- AlSb (space group F-43m) doped with 5.4×10²⁰ cm⁻³ Be occupying 3.12% of the Al sublattice, neutral dopants in a periodic supercell, lattice constants fixed at the undoped r2SCAN+rVV10 values, without SOC: HSE06 on r2SCAN geometries (remark: this method missed its lab check) hole optical effective mass 0.411 m0, bare plasma frequency ω_p 1.34 eV
- GaAlAs2 (P-4m2) with Cd on 12.5% of the Al sites (1.4×10²¹ cm⁻³), ordered alloy, periodic array of neutral dopants, at the undoped r2SCAN lattice, no spin-orbit coupling: r²SCAN (remark: the same calculation in HSE06 missed its lab check; the mass is rough, as the band is strongly mixed) hole optical effective mass 0.534 m0, bare plasma frequency ω_p 1.88 eV
- AlP (F-43m) with C on 3.12% of the P sites (7.6×10²⁰ cm⁻³), periodic array of neutral dopants, at the undoped r2SCAN lattice, no spin-orbit coupling: r²SCAN (remark: the same calculation in HSE06 missed its lab check) hole optical effective mass 0.655 m0, bare plasma frequency ω_p 1.26 eV
- AlSb (space group F-43m) doped with 2.7×10²⁰ cm⁻³ Cd occupying 1.56% of the Al sublattice, neutral dopants in a periodic supercell, lattice constants fixed at the undoped r2SCAN+rVV10 values, without SOC: LAK on r2SCAN geometries (remark: the same calculation in HSE06 missed its lab check) hole optical effective mass 0.449 m0, bare plasma frequency ω_p 0.907 eV
- Mo-site-doped 2H-MoTe2 (P63/mmc) with an atomic ratio Ta/(Mo + Ta) of 4.17% (5.4×10²⁰ cm⁻³), non-SOC calculation, bulk layered phase, ordered array of charge-neutral dopants, undoped lattice constants from r2SCAN+rVV10: HSE06 on r2SCAN+rVV10 geometries (remark: this method missed its lab check; the sampled k-points may miss some valleys) hole optical effective mass 1.20 m0, bare plasma frequency ω_p 0.788 eV
- crystalline SiGe (F-43m) containing 6.25 Be_Ge impurities per hundred Ge sites (1.5×10²¹ cm⁻³), ordered alloy, periodic dopants in charge state q = 0, undoped lattice parameters from r2SCAN, w/o SOC: HSE06 on r2SCAN geometries (remark: this method missed its lab check) hole optical effective mass 0.387 m0, bare plasma frequency ω_p 3.23 eV
- SiGe (space group F-43m) doped with 7.3×10²⁰ cm⁻³ Zn occupying 3.12% of the Si sublattice, ordered alloy, periodic dopants in charge state q = 0, undoped lattice parameters from r2SCAN, w/o SOC: LAK on r2SCAN geometries (remark: the same calculation in HSE06 missed its lab check; the band is ill-defined at some k-points; the mass is rough, as the band is strongly mixed) hole optical effective mass 0.388 m0, bare plasma frequency ω_p 2.28 eV